| compound | symmetry | theory | result |
|---|---|---|---|
| Eu2CaTe3 | P-3m1 | r2SCAN+rVV10 | Eu magnetic moment 6.89 Bohr magnetons |
| Am2FrCl8 | C2/m | r2SCAN+rVV10 | Am magnetic moment 5.59 Bohr magnetons |
| Ba4YRe2O12 | R-3m | DFT (r2SCAN) | Re magnetic moment 0.21 Bohr magnetons |
| Ni15FeV4 | P4/mmm | DFT (r2SCAN) | Fe magnetic moment 3.29 Bohr magnetons |
| K2CeNp2S6 | C2/m | r2SCAN+rVV10 | Ce magnetic moment 0.64 Bohr magnetons; Np magnetic moment 3.44 Bohr magnetons |
| Ni9Sc2Sr | R-3m | DFT (r2SCAN) | Sc magnetic moment -0.10 Bohr magnetons |
| CsCdRuCl6 | C2 | r2SCAN+rVV10 | Ru magnetic moment 0.73 Bohr magnetons |
| EuAtBr | Pnma | r2SCAN+rVV10 | Eu magnetic moment 6.93 Bohr magnetons; At magnetic moment -0.04 Bohr magnetons |
| Co3Ir | I4/mmm | DFT (r2SCAN) | Ir magnetic moment 0.84 Bohr magnetons |
| Fe10ZrLa | Pmmm | DFT (r2SCAN) | La magnetic moment -0.31 Bohr magnetons; Zr magnetic moment -0.66 Bohr magnetons |
| LiCuSO5H | P2_1/m | DFT (r2SCAN) | Cu magnetic moment 0.70 Bohr magnetons |
| Ni4YCa | F-43m | DFT (r2SCAN) | Ni magnetic moment 0.11 Bohr magnetons |
| C10H20CuN2O4 | P1 | r2SCAN+rVV10 | Cu magnetic moment 0.65 Bohr magnetons |
| HgAg6F12 | R-3 | DFT (r2SCAN) | Ag magnetic moment 0.40 Bohr magnetons; Hg magnetic moment 0.05 Bohr magnetons |
| Sc6Sn2C | Fm-3m | DFT (r2SCAN) | Sc magnetic moment 0.21 Bohr magnetons; Sn magnetic moment -0.05 Bohr magnetons; C magnetic moment -0.09 Bohr magnetons |
| NaNp2Cl8 | C2/m | r2SCAN+U | Np magnetic moment 3.26 Bohr magnetons |
| Li2CrPaSe4 | P2/m | DFT (r2SCAN) | Cr magnetic moment 3.58 Bohr magnetons; Pa magnetic moment 0.89 Bohr magnetons |
| SnNi2Y5 | I4/mcm | DFT (r2SCAN) | Ni magnetic moment 0.04 Bohr magnetons |
| calcium neptunate (CaNpO4) | C2/m | r2SCAN+U | Np magnetic moment 0.98 Bohr magnetons |
| AmCl5 | P-1 | r2SCAN+rVV10 | Am magnetic moment 5.79 Bohr magnetons |
| CsMnScCl6 | P312 | r2SCAN+U+rVV10 | Mn magnetic moment 4.49 Bohr magnetons |
| PuUSr2O6 | P2_1/c | r2SCAN+U | U magnetic moment 0.95 Bohr magnetons; Pu magnetic moment 4.35 Bohr magnetons |
| NpKO3 | Pnma | DFT (r2SCAN) | Np magnetic moment 1.74 Bohr magnetons |
| CrBF5 | C2/c | r2SCAN+U | Cr magnetic moment 3.10 Bohr magnetons |